First-principles data

At the DFT (PBE) level, CuAu-ordered Ga2AsSb (space group P-4m2) shows a bulk elastic modulus of 51 GPa.